Simulation summary

At the HSE06-D3(BJ)//r2SCAN+rVV10 level, the reaction SiH3CH3(g) → SiH3* + CH3* (dissociative adsorption) at two top atoms that face each other across a trough (bare Si and bare Si) on otherwise hydrogen-covered silicon (110) surface (1.25 nm² cell) (remark: r2SCAN+rVV10 missed its lab check on barriers) shows an activation energy with respect to the adsorbed reactant of 0.55 eV, a ΔETS with reactants at infinite separation as reference of 0.20 eV, a reverse reaction barrier of 2.59 eV and an overall barrier height, largest energy difference between any state and a later, higher one of 0.55 eV. According to optB88-vdW//rev-vdW-DF2, the reaction Si3H8* → SiH3SiH2SiH2* + H* on Si-terminated NbSi2(10-12) precovered with 16.3 F per nm² (1.53 nm² cell) (remark: the same calculation in rev-vdW-DF2 missed its lab check on clean surfaces' barriers; the surface itself rearranges; the layer rearranges into a lower form than its reference; it may split as it lands; the layer has a lower arrangement that the search missed; the barrier may be far too high, as the path may not begin at the reactant's lowest pose; counts from the reactant's rearranged layer; the top may be too high, as its layer is in a higher form than the reactant's; may include a further rebuilding of the surface) has a forward barrier Ea,fwd, referenced to the adsorbed reactant of 2.18 eV. At the ωB97M-V//r2SCAN+rVV10 level, AlMe2(OiPr) adsorbed on α-cristobalite SiO2(101) with 4.9 F per nm² (coverage 0.61 per nm², intact) (remark: not checked against measurements; counts from the monomer, though the vapour can be largely dimers) shows a ΔE_ads (negative means binding) of -1.39 eV. According to r2SCAN molecular dynamics, the recoil ejection of Cl from the surface of monoclinic HfO2(-111) after chlorination, with terminal and bridging Cl densities of 2.3 and 6.9 per nm² (kick 50° from the outward normal at a random open azimuth to the Cl atom, which has 1 Cl-Hf bond to the surface and is outermost, 1.31 nm² cell at 0 K, one trajectory after a recoil of 9.236 eV) has a ΔPE at 11.64 fs of 0.99 eV, a ΔPE at 25.7 fs of 2.32 eV, a ΔPE at 39.38 fs of 3.03 eV, a ΔPE at 55.43 fs of 3.45 eV, a ΔPE at 73.83 fs of 3.68 eV and a ΔPE at 94.5 fs of 3.84 eV. At the r2SCAN level, P21/c-phase Hf0.5Zr0.5O2 with 6.25% of cation sites La, 6.25% of cation sites Y and 3.12% of O sites vacant to compensate charge (stress-free, one quasi-random Hf14Zr14La2Y2O62 cell) shows an εr^S (static, mean) of 20.0, a minimum principal static dielectric constant (clamped, constant strain) of 17.1, an intermediate principal low-frequency dielectric constant at constant strain, ionic plus electronic of 20.9 and a maximum principal value of the clamped static dielectric tensor (constant strain) of 22.0. At the PBEsol level, a single Hf adatom on Rh(100) (remark: the same calculation in r2SCAN+rVV10 missed its lab check on metal adatoms) shows an adatom adsorption energy, E_ads = E(slab+atom) − E(slab) − E(atom) of -8.794 eV. According to ωB97M-V/SMD//B3LYP-D4, Si(OH)3–CH3 + HF2⁻(aq) (Si–C cleavage, low-k SiCOH cluster model) (6 further explicit waters, etchant at 1 mol/L, associative path) (remark: this method missed its lab check) has an activation free energy at 25 °C (largest rise from the reactants or any earlier minimum) of 149.1 kJ/mol, a log10 of the reaction rate per bond in 1/s from the Eyring equation at 25 °C with 1 M etchant of -13.3 and a per-bond log_10(k_TST/L mol⁻¹ s⁻¹) at 25 °C in the dilute limit of -13.3. According to r2SCAN+rVV10//rev-vdW-DF2, the reaction Mo(CH2CHCH2)Cp(CO)2* + H* → MoCp(CO)2* + CH3CHCH2* on Mo(321) precovered with 10.8 H per nm² (1.67 nm² cell) (remark: the same calculation in rev-vdW-DF2 missed its lab check on clean surfaces' barriers; the clean surface's value is doubtful; the barrier may be too low, as DFT didn't follow the whole path; the clean surface was searched harder than the layer; the clean surface's cell may differ in width; it binds differently on the clean surface) has a ΔETS relative to the clean surface (gas-phase reference for both) of 2.67 eV. At the CCSD(T)//ωB97X-D3(BJ) level, the gas-phase dissociative ionization e⁻ + SiMe2F(NHSiMe3) → SiMe2(NHSiMe3)⁺ + F + 2 e⁻ (remark: not checked against measurements) shows a thermochemical onset at 0 K of 12.43 eV. According to ωB97M-V/SMD//B3LYP-D4, H3PO4-mediated Si–O bond scission in the SiO2 model cluster Si(OH)2F-OSiH3 in water (2 further explicit waters, etchant at 1 mol/L, associative path) (remark: this method missed its lab check) has a Gibbs free energy of association of the separated reactants into the reactant complex at 25 °C of 12.2 kJ/mol, a ΔG of TS1 for Si-O bond formation at 25 °C with respect to the separate reactants of 31.1 kJ/mol, a Gibbs free energy of the first intermediate (adduct) relative to the separated reactants at 25 °C of 18.3 kJ/mol, a Gibbs energy ΔG of transition state 2 (transfer of hydrogen) relative to the infinitely separated reactants at 25 °C of 55.4 kJ/mol, a second-intermediate free energy referenced to the free reactants (adduct, 25 °C) of 53.6 kJ/mol and a relative Gibbs energy of the post-reaction complex (25 °C, separated reactants as zero) of 30.3 kJ/mol. According to rev-vdW-DF2, atomic H adsorbed on Co/Si-terminated CoSi(100) precovered with 4.3 PF3 per nm² (1.17 nm² cell) (remark: this method missed its lab check on clean surfaces) has a ΔE_form, H2(g) reference of -0.23 eV and a change in adsorption energy relative to the clean surface (positive = weaker binding) of 0.00 eV. According to RPBE//r2SCAN+rVV10, the ligand transfer F* + SiCl2(CH3)2 → Cl* + SiFCl(CH3)2, which hands Cl to the added Ga atom (originally bonded to 6 F) on GaF3(01-12) with one added GaF3 unit (2.01 nm² cell) (remark: not checked against measurements) has an energy of the deepest minimum found relative to the separated reactants of -0.90 eV. At the B3LYP-D4/C-PCM level, the first transition state in the aqueous cleavage of the Si-H bond of Si(SiH3)3-H (a cluster model of silicon) by HF2⁻ (6 further explicit waters, etchant at 1 mol/L, associative path; at this point: Si-F forms) shows a Si–H(leaving group) distance of 1.488 Å, a magnitude of the unstable-mode frequency of 84 1/cm, a length of the partially formed Si-F bond of 2.115 Å and a ∠(incoming group···central atom–leaving group) of 82 degrees. According to one-shot HSE06 on r2SCAN+rVV10 orbitals and geometries, a free-standing (110) film of 6 cation layers cut from rutile (P42/mnm) TiO2 (2×1 cell, bare, doped with 1 Be for Ti and 1 O vacancy per 38 Å² cell, dopants in the second cation layer) (remark: not checked against measurements; the k-mesh can miss a band edge) has an ionisation energy I for the face near the dopant sites of 8.41 eV and an ionisation potential of the surface furthest from the dopants of 8.36 eV. At the r2SCAN+rVV10 level, a metal-ferroelectric-metal stack of (111)-oriented Pca2_1 Hf0.5Zr0.5O2 and Ir(111) electrodes at zero bias (6 cation planes thick, ordered alloy, fcc Ir strained to fit the film, abrupt single-domain model, polarization counted from cubic fluorite, polarized from bottom to top, with one O vacancy just above cation plane 5 from the bottom (by its place in the cubic fluorite), on a site that is fourfold in the bulk, one per 45 Å², neutral cell, planes counted from the interface that the polarization points away from) (remark: not checked against measurements) shows a local density of states at the Fermi energy in cation plane 1 of 0.058 per eV per cation, a local density of states at the Fermi energy in cation plane 2 of 0.0036 per eV per cation, a local density of states at the Fermi energy in cation plane 3 of 0.00023 per eV per cation, a local density of states at the Fermi energy in cation plane 4 of 0.00036 per eV per cation, a local density of states at the Fermi energy in cation plane 5 of 0.0051 per eV per cation and a local density of states at the Fermi energy in cation plane 6 of 0.093 per eV per cation. According to r2SCAN, Sb_As at the Ga core of the 90° Shockley partial dislocation in GaAs (space group F-43m) (Burgers vector 1/6⟨112⟩, line along ⟨110⟩, glide plane (111), core structure: glide set, with the double-period reconstruction, one defect per 16.0 Å of line) has a Sb nearest-neighbour distance at the dislocation core (q = 0) of 2.63 Å, a Löwdin charge on Sb at the dislocation core in charge state 0 of 0.20 e, a distance r from the core center, most stable site, charge state 0 of 4.2 Å and an excess Voronoi volume of its most stable site in the clean dislocation core, for charge state 0 of 8.1 %. According to HSE06 + one-dimensional multiphonon theory, the point defect Pt_Ti in tetragonal SrTiO3 (space group I4/mcm) (net spin 0 μB at charge 0 and 1 μB at charge -1) (remark: depends on the cell's size; may include a distortion of the host itself; other routes probably dominate; such values missed their lab check badly, and real capture can be far faster) has a direct multiphonon hole capture cross-section at room temperature, charge state -1 of 3.8e-22 cm², a direct multiphonon hole capture cross-section at 150 K, charge state -1 of 3.2e-23 cm², a direct multiphonon hole capture cross-section at 450 K, charge state -1 of 4.2e-21 cm², a Cp (300 K, direct multiphonon capture, defect charge q = -1 before capture) of 2.5e-15 cm³/s and an apparent activation energy Eσ for hole capture at charge -1, from the cross-section near 300 K of 0.14 eV. At the RPBE level, a single Cr adatom on W(110) (remark: the same calculation in r2SCAN+rVV10 missed its lab check on barriers; functionals disagree on its spin) shows a hopping diffusion barrier E_hop along the lowest-barrier direction of 0.430 eV. According to PBEsol on HSE06 geometries, the (Cd_Ga + F_N) complex in GaN (charge 0, spin 1/2, about C1 symmetry, nucleus: F with 2 Ga at 1.96 Å and 1 Cd at 2.36 Å, part of the defect, 2.48 Å from the atom with the most spin) (remark: this charge is never the stable one) has an atomic spin population (Voronoi partitioning) of 0.114 electrons. At the dielectric-dependent r2SCAN hybrid on r2SCAN geometries level, substitutional Ti on the Si site at a pure-edge threading dislocation (b = a) in SiC (space group P63mc) (4H polytype, Burgers vector 1/3⟨11-20⟩, line along [0001], glide plane (1-100), lowest core structure found, one defect per 10.1 Å of line) (remark: the same calculation in r2SCAN missed its lab check in Si; may not be converged with the cell's size; a better reconstructed core would probably bind less) shows an Eb to the dislocation (q = 0, Eb > 0 attractive) of 2.56 eV. According to r2SCAN+rVV10//rev-vdW-DF2, the reaction Hf(cyclo[CCHCHCHCH])(CH3)2(Cp)* → Hf(CH3)2(Cp)* + cyclo[CCHCHCHCH]* on Si-terminated HfSi(210) (axes b < c < a) (remark: this method puts whole depositions too far uphill; an adsorbate's ring lies on the surface, and has nearly left its metal) has a reaction energy with each species adsorbed separately of -0.71 eV. According to HSE06 on r2SCAN geometries, InGaZnO4 (R3m) with Sb on 25% of the Zn sites (3.1×10²¹ cm⁻³) (crystal with Ga and Zn in separate layers, periodic array of neutral dopants, at the undoped r2SCAN lattice, site symmetry 1, no spin-orbit coupling) (remark: this method missed its lab check; the host is distorted throughout the cell; another form is close in energy, and other methods may prefer it) has an electron effective mass from the plasma frequency of 0.733 mₑ and an unscreened plasma energy ħω_p of 2.40 eV. At the HSE06 level, the (S_Ge + O_i) complex in Ge (in its lowest form at each charge) shows a formation energy change ΔE_form at the VBM for defect charge +2 and a -1.5% hydrostatic change in cell volume of 110 meV, a formation energy change ΔE_form at the VBM for defect charge +2 and a +1.5% hydrostatic change in cell volume of -109 meV, a formation energy shift for q = +2 at EF = EV under -2% in-plane biaxial strain on (001), energetically preferred orientation of 369 meV, a change in defect formation energy at -1% strain under uniaxial stress along [110] for charge state +2, most favorable orientation, Fermi level at the VBM of 139 meV and a change in defect formation energy at +1% strain under uniaxial stress along [110] for charge state +2, most favorable orientation, Fermi level at the VBM of -2 meV. At the B2GP-PLYP-D3(BJ)//ωB97X-D3(BJ) level, gaseous TiCl3(NMe2) (name: trichloro(dimethylamido)titanium) (remark: not checked against measurements; the ion is at best metastable) shows an adiabatic ionisation potential (AIP) of 8.77 eV. At the HSE06 on r2SCAN geometries level, an O atom (bonded to 4 Zn; 3.41 Å from the defect) at an O vacancy (charge 0; the missing O was bonded to 2 In and 1 Zn; nearest metals In at 1.7 Å, In at 2.2 Å, Zn at 2.4 Å, In at 3.0 Å and In at 3.1 Å) in amorphous oxide with a metal composition of In:Ga:Zn = 2:1:3 (remark: such values missed their lab check; a learned potential made the glass) shows an electric quadrupole coupling constant C_Q of the O-17 nucleus of -2.14 MHz. According to B2GP-PLYP-D3(BJ)//ωB97X-D3(BJ), the gas-phase dissociative electron attachment e⁻ + BMe3(NHMe2) → BMe2(NHMe2) + CH3⁻ (remark: not checked against measurements) has a thermochemical onset at 0 K of 4.05 eV. At the HSE06 ΔSCF on r2SCAN geometries level, the metal atom (of those within 4 Å) whose 1s level changes most at interstitial H (charge +1) in amorphous phase of InGaZnO4 (270 K/ps quench) (remark: not checked against measurements; a learned potential made the glass; without the cell's charged background, about 0.2 eV higher per unit of positive charge; some sites include a lasting rearrangement of the glass) shows a Zn 2p BE shift vs. the defect-free film's Zn mean (lowest of 13 Zn sites) of -0.05 eV, a ΔBE(Zn 2p) relative to the Zn mean in the defect-free film (max of 13 Zn sites) of 1.16 eV and a Zn 2p ⟨ΔEb⟩ over the 8 sites with bonds to 4 O (zero at the mean Zn binding energy of the film without defects) of 0.31 eV. According to HSE06, a vacant Ge site near the boundary between HfO2 and a Ge(001) substrate (7.5 Å into the Ge from interface 1, the upper (001) face of Ge against HfO2, at a site bonded to 4 Ge, Fermi level at the VBM of Ge, against Ge) (remark: one site in one model; not converged with the cell's size; an unsure charge correction; not checked against measurements) has an E^f (q = -4) of 5.10 eV. According to HSE06 on r2SCAN+rVV10 geometries, monoclinic (P21/c) ZrO2 with Ga on 9.38% of the cation sites and V on 9.38% of the cation sites (stress-free, one quasi-random Zr26Ga3V3O64 cell) (remark: not checked against measurements) has a computed E_gap (counting any defect levels) of 3.6 eV. At the PBEsol on r2SCAN+rVV10 geometries level, a short-circuited W(110)/HfO2(001)/W(110) capacitor with a polar Pca2_1 film (8 cation planes thick, bcc W strained to fit the film, abrupt single-domain model, polarization counted from cubic fluorite, with 1/2 N added for each outermost cation at its top interface) (remark: not checked against measurements) shows a change in mean electron barrier of both interfaces on polarization reversal (Pup − P_down) of -0.23 eV and an energy difference between polarization states (up minus down) of 0.04 J m-2. At the HSE06 on r2SCAN geometries level, an O atom (bonded to 1 In, 2 Ga and 1 Zn at 1.87 to 2.33 Å) in amorphous In-Ga-Zn oxide (In:Ga:Zn = 1:4:1) (defect-free, quenched sample 8) (remark: such values missed their lab check; a learned potential made the glass; the sign means little, as η is near 1) shows an electric quadrupole coupling constant C_Q of the O-17 nucleus of -3.61 MHz. According to r2SCAN+rVV10, the etch step (*N)2(*NH)Si(OCH3) + HCl(g) → (*N)2(*NH)SiCl + CH3OH(g) (HCl replacing OCH3) on (0001)-oriented β-Si3N4 covered by NH2 and NH species at respective areal densities of 6.0 and 6.0 per nm² (1.50 nm² cell) (remark: the saddle may be that of another motion; charges from the smooth valence density) has a net Bader charge on the Si atom involved in the reaction at the transition state of 2.93 e, a net Bader charge on the O atom involved in the reaction at the transition state of -1.25 e, a net Bader charge on the Cl atom involved in the reaction at the transition state of -0.77 e and a net Bader charge on the H atom involved in the reaction at the transition state of 0.65 e.